{"compound": "HfSeS₂", "space_group": "No. 6", "method": "HSE06+D3", "calculated bandgap energy [eV]": 1.46}
{"compound": "URuGe", "space_group": "Pnma", "system": "no spin", "method": "DFT-r2SCAN", "calculated bandgap energy [eV]": 0.00}
{"compound": "intermetallic FeNiPdPt", "space_group": "No. 131", "method": "DFT-r2SCAN", "cell volume per atom [A^3/atom]": 13.4}
{"compound": "G-phase Ni₁₆Sc₆Ge₇", "method": "DFT-r2SCAN", "formation energy [eV per atom]": -0.60}
{"compound": "cesium lutetium hafnium oxide CsLuHfO₄", "space_group": "No. 13", "method": "DFT-HSE06", "calculated Eg^dir [eV]": 5.20}
{"compound": "CrOF", "space_group": "P-3", "method": "r²SCAN+rVV10", "formation energy [eV per atom]": -2.71}
{"compound": "LiLaS2", "space_group": "P212121", "method": "DFT-r2SCAN", "calculated Eg^dir [eV]": 2.66}
{"compound": "Li₄O₃", "space_group": "No. 166", "method": "GW (G0W0 from HSE06)", "calculated bandgap energy [eV]": 7.68}
{"compound": "rock-salt RbF", "space_group": "Fm-3m", "method": "DFT-r2SCAN", "D_calc [g/cm^3]": 3.88, "E_compound − E_competing phases [meV/atom]": -527, "cohesive energy [eV per atom]": 3.68, "expt.": "density 3.8665 g/cm³ (NaCl structure), cohesive energy 717 kJ/mol (heats of formation)"}
{"compound": "Na2Cr2TcO6", "space_group": "Cm", "method": "r²SCAN+U", "remark": "the magnetic order is undecided", "net magnetic moment μ [Bohr magnetons per atom]": 0.27}
{"compound": "rubidium hexafluorohafnate", "space_group": "No. 225", "method": "DFT-PBE", "calculated bandgap energy [eV]": 6.87}
{"compound": "intermetallic FeRh₂Zn", "space_group": "No. 123", "method": "DFT-r2SCAN", "maximum local magnetic moment [μ_B]": 3.46, "magnetisation μ0M [T]": 0.00, "absolute DOS spin polarization at EF [%]": 0.0, "energy of the lowest non-ferromagnetic order relative to the ferromagnetic state [meV per magnetic atom]": -7}